Formula	Symmetry	Case	Theory	Remark	Result
elementary step CH₃CH₂I* → CH₂CH₂I* + H* on O-covered Mo(110) with 10.7 preadsorbed O atoms per nm²	-	1.12 nm² cell	RPBE//rev-vdW-DF2	the layer has a lower arrangement that the search missed; the barrier may be too high, as the path starts above the reactants' lowest state; the layer rearranges into a higher form than its reference, and a lower one may exist; any barrier to entering the layer is left out; further bonds break past the saddle	transition-state energy relative to the gas-phase reactant 1.31 eV
SiO₂/4H-SiC(11-20) structure after nitridation	-	added C atom (bonded to 4 C at 1.65 to 1.67 Å; 6.8 Å into the 4H-SiC from the interface) at C on Si's site (charge 0; 6.8 Å into the 4H-SiC from the interface) in a stack	PBEsol ΔSCF on HSE06 geometries	atoms' shifts narrowly missed their lab check; one small model of the interface	EB(C 1s) − ⟨EB⟩(C 1s inside defect-free 4H-SiC) 3.21 eV; carbon 1s chemical shift excluding final-state screening, referred to the average photoemission line inside the defect-free SiC (4H polytype) 3.26 eV; screening contribution to the C 1s binding-energy shift, referenced to the average peak position inside the 4H-SiC without the defect -0.05 eV
fivefold-coordinated site on GaF₃(01-12)	-	ligand transfer F* + Ga(CH3)3 → CH3* + GaF(CH3)2, which hands CH3 to a top Ga atom (originally bonded to 5 F), 2.01 nm² cell	ωB97M-V//r2SCAN+rVV10	r2SCAN+rVV10 missed its lab check on barriers; a more strongly bound state lies off this path; no saddle was found	overall energy barrier, desorption included (largest energy rise from any state to any later state) 2.22 eV
(101) surface of α-cristobalite SiO₂ with 4.9 Q³ silanols per nm²	-	reaction O-H* + Ti(OEt)4 → O-Ti(OEt)3* + EtOH (first ligand exchange), 1.63 nm² cell	rev-vdW-DF2//r2SCAN+rVV10	r2SCAN+rVV10 missed its lab check on barriers	E_act (adsorbed reactants → TS) 0.30 eV; E(TS) − E(separated reactants) -1.06 eV; reverse barrier from the adsorbed products 0.44 eV; overall activation energy (maximum energy increase from any state to any later state, including desorption) 0.70 eV
solution-phase process SiF₃(N(CH₃)(SiH₃)) + H₂O → SiH₃(NHCH₃) + SiF₃(OH) (solvent: water)	-	undissociated molecules at 1 mol/L in pure water, no explicit solvent	r2SCAN-D4/SMD//B3LYP-D4	checked against only a few measurements	reaction Gibbs energy ΔrG at 25 °C -38.9 kJ/mol
ZrO₂(-111) (monoclinic, clean surface)	-	Cl atom (bonded to Si, and to Zr of the surface) of intact adsorbed SiH2Cl2, coverage 0.75 per nm²	r2SCAN on r2SCAN+rVV10 geometries	at best metastable, as a reacted form is lower	ground-state q_Bader(Cl) -0.75 e; Bader charge on Cl in the core-hole state, including the charge of the hole -0.02 e; Bader electrons gained by the adsorbate upon core-hole creation (overestimates the charge transfer) 0.20
the gas-phase protolysis Pt(MeCp)(CH3)F2 + HF → Pt(MeCp)F3 + CH4	-	-	r2SCAN-D4//ωB97X-D3(BJ)	the same calculation in ωB97M-V missed its lab check on transition metals' reaction enthalpies	H(products) − H(reactants) at 298 K 36.2 kJ/mol
Nb	Im-3m	cleavage through a sheet of interstitial H in the (110) plane, 3.24 H per nm² or 1 per 4 primitive cells of the plane, neutral cell, cut between atomic planes 2.34 Å apart, with H on the relaxed surface after cleaving	r²SCAN	-	Bader charge on H -0.61 e; closest H-Nb contact 2.037 angstrom; height of hydrogen relative to the outermost substrate atom 1.06 angstrom
clean (100) surface of MgO	-	ligand transfer O* + POCl3 → O-POCl2* + Cl*, which hands Cl to a top Mg atom (originally bonded to 5 O), 1.41 nm² cell	RPBE//r2SCAN+rVV10	not checked against measurements; a surface atom is also pulled from its site	E_ads of the reactant prior to reaction (more negative = stronger binding) -0.05 eV
an extra In atom in amorphous HfO2	-	mean over cells' lowest sites	PBEsol on r2SCAN geometries	not checked against measurements; a learned potential made the glass; charge or spin leaves the guest in some cells	(1+/0) level relative to the valence band maximum 3.35 eV
gallium monophosphide	-	nitrogen-on-phosphorus substitution paired with a gallium vacancy defect, charge -2, spin 1/2, about C1 symmetry, nucleus: Ga with 4 P at 2.34 to 2.38 Å, 2.34 Å from the atom with the most spin	r2SCAN on HSE06 geometries	the isotropic part lacks core polarization; in a test radical the isotropic part was over 25% off the all-electron value	gallium-69 contact hyperfine constant -36.9 MHz; axial hyperfine coupling constant b of ⁶⁹Ga (with A∥ = a + 2b) 1.05 MHz
aqueous cleavage of the Si-C bond of SiF3-C≡CH (a cluster model of a low-k film, as made or after a plasma) by water	-	3 further explicit waters, in pure water, associative path	LC-ωPBE-D3(BJ)/SMD//B3LYP-D4	this method missed its lab check; in ωB97M-V/SMD it lies below a neighboring minimum, so is no barrier from that side	ΔG of TS2 vs. separated reactants (H transfer, 25 °C) -3.0 kJ/mol